Simulation summary

HSE06 + SOC gives a substitutional boron impurity at the Si0.5Ge0.5/amorphous Ti0.62(Si,Ge)0.38 junction (sample 4, atomic plane 1, germanium site 4, adjacent to 5 titanium, 1 germanium and 1 silicon atoms) a segregation energy from the bulk of -0.587 eV and a shift of the electron barrier of 0.0641 eV. r2SCAN (VASP, relaxed) gives Al for Si in plane 2 (site 2, with 2 Ge and 2 Si as neighbours) at a contact of amorphous Ti0.50(Si,Ge)0.50 on Si0.5Ge0.5, sample 3 a segregation energy from the bulk of -0.509 eV, a shift of the electron barrier of 0.209 eV and a volume added by the dopant of -4.57 Å³. r2SCAN (VASP, relaxed) predicts that As for Si in plane 5 (site 1, with 4 Si as neighbours) at a contact of amorphous Mo0.33Si0.67 on Si, sample 1 has a segregation energy from the bulk of -0.314 eV, a shift of the electron barrier of -0.870 eV and a volume added by the dopant of 2.43 Å³. r2SCAN (our DFT code, unrelaxed) gives the As-doped a-Ti0.33(Si,Ge)0.67/Si0.5Ge0.5 contact (sample 2, dopant on Ge site 5 of the film, next to 5 Ti, 1 Ge and 1 Si) a segregation energy from the bulk of -0.982 eV and a shift of the electron barrier of -0.0719 eV. r2SCAN (VASP, unrelaxed) predicts that the Ga-doped a-Ti0.50Si0.50/Si contact (sample 14, dopant on Si site 1 in plane 4, with 4 Si neighbors) has a segregation energy from the bulk of -0.632 eV and a shift of the electron barrier of 0.574 eV. r2SCAN (VASP, relaxed) predicts that the Ga-on-Ge defect in atomic layer 5 (site 3, next to 3 Ge and 1 Si atoms) of the Si0.5Ge0.5/amorphous Ti0.50(Si,Ge)0.50 junction, sample 9 has a segregation energy from the bulk of -0.299 eV, a shift of the electron barrier of 0.991 eV and a volume added by the dopant of -3.33 Å³. HSE06 + SOC gives As for Si in plane 3 (site 1, with 4 Si as neighbours) at a contact of amorphous Ti0.33Si0.67 on Si, sample 1 a segregation energy from the bulk of -0.81 eV and a shift of the electron barrier of -0.512 eV. PET-MAD (a learned potential, unrelaxed) gives the P-on-Ge defect in atomic layer 4 (site 4, next to 1 Ge and 3 Si atoms) of the Si0.5Ge0.5/amorphous Ti0.33(Si,Ge)0.67 junction, sample 2 a segregation energy from the bulk of -0.00184 eV. PET-MAD (a learned potential, unrelaxed) predicts that In in a void of the film (site 1, with 4 Ge and 3 Si as neighbours) at a contact of amorphous Ti0.33(Si,Ge)0.67 on Si0.5Ge0.5, sample 1 has a segregation energy from the bulk of 0.0937 eV. r2SCAN (VASP, relaxed, k points: 4, spin orbit: False) predicts that the Sb-on-Ge defect in atomic layer 5 (site 3, next to 2 Ge and 2 Si atoms) of the Si0.5Ge0.5/amorphous Ti0.50(Si,Ge)0.50 junction, sample 2 has a segregation energy from the bulk of -0.255 eV, a shift of the electron barrier of -0.679 eV and a volume added by the dopant of 8.05 Å³. r2SCAN (VASP, relaxed) predicts that the P-doped a-Ti0.50Ge0.50/Ge contact (sample 1, dopant on Ge site 2 in plane 2, with 4 Ge neighbors) has a segregation energy from the bulk of -0.398 eV, a shift of the electron barrier of -0.291 eV and a volume added by the dopant of -3.39 Å³. HSE06 + SOC gives B for Si in the film (site 8, with 7 Ti and 1 Si as neighbours) at a contact of amorphous Ti0.50Si0.50 on Si, sample 1 a segregation energy from the bulk of -0.942 eV and a shift of the electron barrier of 0.0757 eV. HSE06 + SOC predicts that antimony substituted for silicon at site 5 (next to 1 Ti and 4 Si) in atomic layer 1 of wide sample 6 of an amorphous Ti0.50Si0.50 contact on silicon has a segregation energy from the bulk of -0.589 eV and a shift of the electron barrier of -0.0711 eV. PET-MAD (a learned potential, unrelaxed) predicts that the a-Ti0.50Si0.50/Si contact with Si-site Se in the film (wide sample #5, site #10, neighbors 4 × Ti, 2 × Si) has a segregation energy from the bulk of -1.90 eV. r2SCAN (VASP, relaxed) predicts that the sulfur interstitial at site 3 (2 Ti, 3 Ge and 1 Si neighbours) in an amorphous Ti0.62(Si,Ge)0.38 contact layer on Si0.5Ge0.5 (sample 1) has a segregation energy from the bulk of -3.39 eV, a shift of the electron barrier of 0.0227 eV and a volume added by the dopant of 5.22 Å³. r2SCAN (VASP, relaxed) predicts that C-doped a-Ti0.50Si0.50/Si contact sample 3 (dopant on Si site 3, layer 1, coordination: 4 Ti + 3 Si) has a segregation energy from the bulk of -0.159 eV, a shift of the electron barrier of 0.132 eV and a volume added by the dopant of -14.7 Å³. r2SCAN (our DFT code, unrelaxed, k points: 4, spin orbit: False) gives the Sb-doped a-Zr0.50Si0.50/Si contact (sample 2, dopant on Si site 1 in plane 5, with 4 Si neighbors) a segregation energy from the bulk of -0.13 eV and a shift of the electron barrier of -0.779 eV. PET-MAD (a learned potential, unrelaxed) gives the Al-doped a-Ti0.50Si0.50/Si contact (wide-cell sample 3, dopant on Si site 3 in plane 5, with 4 Si neighbors) a segregation energy from the bulk of -0.1 eV. PET-MAD (a learned potential, unrelaxed) predicts that B-doped a-Pt0.50Si0.50/Si contact sample 3 (dopant on Si site 1, layer 1, coordination: 2 Pt + 2 Si) has a segregation energy from the bulk of 0.33 eV. r2SCAN (VASP, relaxed, spin orbit: False) predicts that the tin dopant replacing silicon at film site 9, next to 6 Ti and 3 Si atoms, in sample 1 of an amorphous Ti0.50Si0.50 contact to silicon has a segregation energy from the bulk of 0.678 eV, a shift of the electron barrier of -0.0661 eV and a volume added by the dopant of 8.48 Å³. r2SCAN (VASP, relaxed) predicts that the P-doped a-Ti0.50Si0.50/Si contact (sample 3, dopant on Si site 1 in plane 5, with 4 Si neighbors) has a segregation energy from the bulk of 0.0415 eV, a shift of the electron barrier of -0.415 eV and a volume added by the dopant of 0.672 Å³. r2SCAN (VASP, relaxed) gives the sulfur dopant replacing germanium at film site 2, next to 2 Ni and 3 Ge atoms, in sample 3 of an amorphous Ni0.50Ge0.50 contact to germanium a segregation energy from the bulk of -1.84 eV, a shift of the electron barrier of -0.133 eV and a volume added by the dopant of -3.85 Å³. HSE06 + SOC predicts that As-doped a-Ni0.50(Si,Ge)0.50/Si0.5Ge0.5 contact sample 4 (dopant on Si site 2, plane 5, coordination: 3 Ge + 1 Si) has a segregation energy from the bulk of -0.726 eV and a shift of the electron barrier of -1.07 eV. r2SCAN (our DFT code, unrelaxed) predicts that P-doped a-Zr0.50Si0.50/Si contact sample 2 (dopant on Si site 2, layer 2, coordination: 1 Zr + 4 Si) has a segregation energy from the bulk of -0.477 eV and a shift of the electron barrier of -0.252 eV.